First-principles data

compound	system	functional	remark	result
amorphous In-Ga oxide (In:Ga = 1:5)	Ga atom (bonded to 6 O; 3.36 Å from the defect) at an O vacancy holding two H (charge +2; as one H on metal and a hydroxyl; the missing O was bonded to 1 In and 3 Ga; nearest metals Ga at 1.9 Å, Ga at 2.2 Å, Ga at 2.3 Å, In at 2.5 Å and Ga at 3.6 Å)	LAK on r²SCAN geometries	such values missed their lab check; a learned potential made the glass	NQCC C_Q for Ga-71 14.7 MHz
amorphous InGaZnO4 of low density (4.75 g/cm³)	Ga atom (neighbours O at 1.82, 1.85, 1.88 and 1.96 Å; nearest metal In at 2.94 Å; 2.52 Å from the defect) at interstitial H (charge +1; as a hydroxyl; nearest metals Zn at 2.4 Å, Ga at 2.5 Å, Ga at 2.6 Å, In at 2.8 Å and In at 3.0 Å)	HSE06 on r²SCAN geometries	such values missed their lab check; a learned potential made the glass; includes a lasting rearrangement of the glass	NQCC C_Q for Ga-71 22.5 MHz; quadrupole asymmetry parameter η 0.58
amorphous InGaO_x (In/Ga = 3/1)	Ga atom (bonded to 4 O; 2.78 Å from the defect) at interstitial H (charge -1; as H on metal; nearest metals In at 1.8 Å, In at 2.0 Å, Ga at 2.8 Å, In at 3.0 Å and Ga at 3.1 Å)	HSE06 on r²SCAN geometries	such values missed their lab check; a learned potential made the glass; usually not the lowest form at this charge; the sign means little, as η is near 1	NQCC C_Q for Ga-71 19.9 MHz
amorphous Ga2O3	Ga atom (bonded to 4 O; 2.69 Å from the defect) at an O vacancy (charge +2; the missing O was bonded to 3 Ga; nearest metals Ga at 2.1 Å, Ga at 2.1 Å, Ga at 2.3 Å, Ga at 2.7 Å and Ga at 3.1 Å)	r2SCAN	such values missed their lab check; a learned potential made the glass	NQCC C_Q for Ga-71 14.6 MHz; quadrupole asymmetry parameter η 0.36
amorphous InGaZnO_x (In/Ga/Zn molar ratio 1/1/4)	Ga atom (bonded to 4 O; to 5 O without the defect; 1.90 Å from the defect) at an O vacancy (charge +2; the missing O was bonded to 1 In, 1 Ga and 1 Zn; nearest metals Ga at 1.9 Å, In at 2.1 Å, Zn at 2.3 Å, Zn at 3.2 Å and Zn at 3.3 Å)	LAK on r²SCAN geometries	such values missed their lab check; a learned potential made the glass; includes a lasting rearrangement of the glass	NQCC C_Q for Ga-71 -11.0 MHz
amorphous In-Ga-Zn oxide (In:Ga:Zn = 2:1:3)	Ga atom (bonded to 5 O; 2.45 Å from the defect) at interstitial H (charge -1; as a hydroxyl; nearest metals Ga at 2.4 Å, Zn at 2.5 Å, Zn at 2.5 Å, In at 2.5 Å and Zn at 2.6 Å)	HSE06 on r²SCAN geometries	such values missed their lab check; a learned potential made the glass; it may ionize in a larger cell; metals trap two of the electrons, and in HSE06 such forms are almost never as stable as charge +1; includes a lasting rearrangement of the glass	NQCC C_Q for Ga-71 -25.5 MHz
amorphous InGaZnO_x (In/Ga/Zn molar ratio 1/2/1)	Ga atom (bonded to 5 O; to 6 O without the defect; 3.99 Å from the defect) at an O vacancy holding one H (charge +1; as H on metal; the missing O was bonded to 3 Ga; nearest metals Ga at 1.9 Å, Ga at 2.3 Å, Ga at 2.3 Å, Zn at 2.5 Å and Ga at 3.4 Å)	HSE06 on r²SCAN geometries	such values missed their lab check; a learned potential made the glass	NQCC C_Q for Ga-71 21.9 MHz
amorphous GaZnO_x (Ga/Zn = 2/1)	Ga atom (bonded to 4 O at 1.83 to 1.90 Å) (the 3rd highest in coupling of 3 such), defect-free, quenched sample 1	r²SCAN with semicore states	such values missed their lab check; a learned potential made the glass	NQCC C_Q for Ga-71 -22.2 MHz
amorphous InGaO_x (In/Ga = 1/2)	Ga atom (bonded to 4 O; 3.56 Å from the defect) at interstitial H (charge +1; as a hydroxyl; nearest metals Ga at 2.5 Å, Ga at 2.5 Å, Ga at 2.7 Å, Ga at 3.3 Å and Ga at 3.5 Å)	LAK on r²SCAN geometries	such values missed their lab check; a learned potential made the glass	NQCC C_Q for Ga-71 -11.4 MHz
amorphous InGaZnO_x (In/Ga/Zn molar ratio 1/3/2)	Ga atom (bonded to 4 O; 3.51 Å from the defect) at interstitial H (charge -1; as a hydroxyl; nearest metals Ga at 2.4 Å, Zn at 2.6 Å, In at 2.9 Å, Zn at 3.0 Å and Zn at 3.0 Å)	LAK on r²SCAN geometries	such values missed their lab check; a learned potential made the glass; metals trap two of the electrons, and in HSE06 such forms are almost never as stable as charge +1; includes a lasting rearrangement of the glass	NQCC C_Q for Ga-71 9.8 MHz
amorphous InGaZnO_x (In/Ga/Zn molar ratio 4/2/3)	Ga atom (neighbours O at 1.79, 1.81, 1.87 and 1.88 Å; nearest metal Ga at 2.94 Å; 2.78 Å from the defect) at interstitial H (charge +1; as a hydroxyl; nearest metals Zn at 2.5 Å, Zn at 2.5 Å, In at 2.5 Å, Ga at 2.8 Å and Ga at 2.8 Å)	LAK on r²SCAN geometries	such values missed their lab check; a learned potential made the glass	NQCC C_Q for Ga-71 -21.5 MHz; quadrupole asymmetry parameter η 0.84
amorphous InGaZnO_x (In/Ga/Zn molar ratio 1/3/6)	Ga atom (bonded to 4 O; 3.95 Å from the defect) at an O vacancy holding two H (charge +2; as one H on metal and a hydroxyl; the missing O was bonded to 1 In, 1 Ga and 1 Zn; nearest metals Ga at 2.1 Å, Zn at 2.5 Å, In at 2.7 Å, Zn at 3.3 Å and Ga at 3.5 Å)	r2SCAN	such values missed their lab check; a learned potential made the glass	NQCC C_Q for Ga-71 22.3 MHz; quadrupole asymmetry parameter η 0.89
amorphous InGaZnO_x (In/Ga/Zn molar ratio 2/2/1)	Ga atom (bonded to 4 O; 3.89 Å from the defect) at interstitial H (charge -1; as a hydroxyl; nearest metals Zn at 2.4 Å, Zn at 2.5 Å, In at 2.8 Å, In at 2.9 Å and In at 2.9 Å)	LAK on r²SCAN geometries	such values missed their lab check; a learned potential made the glass; metals trap two of the electrons, and in HSE06 such forms are almost never as stable as charge +1; includes a lasting rearrangement of the glass	NQCC C_Q for Ga-71 22.5 MHz
amorphous In-Ga oxide (In:Ga = 1:1)	Ga atom (bonded to 5 O; to 4 O without the defect; 2.49 Å from the defect) at interstitial H (charge -1; as a hydroxyl; nearest metals Ga at 2.5 Å, Ga at 2.5 Å, Ga at 2.5 Å, In at 2.5 Å and Ga at 3.1 Å)	r2SCAN	such values missed their lab check; a learned potential made the glass; metals trap two of the electrons, and in HSE06 such forms are almost never as stable as charge +1; includes a lasting rearrangement of the glass	NQCC C_Q for Ga-71 11.5 MHz; quadrupole asymmetry parameter η 0.18
amorphous GaZnO_x (Ga/Zn = 1/2)	Ga atom (with a share of the trapped electrons; neighbours O at 1.88, 1.89 and 1.96 Å; nearest metal Zn at 2.46 Å; 2.29 Å from the defect) at interstitial H (charge -1; as a hydroxyl; nearest metals Ga at 2.3 Å, Zn at 2.3 Å, Zn at 2.4 Å, Zn at 2.6 Å and Zn at 2.7 Å)	LAK on r²SCAN geometries	such values missed their lab check; a learned potential made the glass; metals trap two of the electrons, and in HSE06 such forms are almost never as stable as charge +1; includes a lasting rearrangement of the glass	NQCC C_Q for Ga-71 -22.0 MHz; quadrupole asymmetry parameter η 0.79
amorphous GaZnO_x (Ga/Zn = 1/1)	Ga atom (bonded to 4 O; 3.24 Å from the defect) at an O vacancy (charge +2; the missing O was bonded to 1 Ga and 3 Zn; nearest metals Zn at 2.0 Å, Zn at 2.3 Å, Zn at 2.5 Å, Ga at 3.2 Å and Ga at 3.2 Å)	HSE06 on r²SCAN geometries	such values missed their lab check; a learned potential made the glass; includes a lasting rearrangement of the glass	NQCC C_Q for Ga-71 18.6 MHz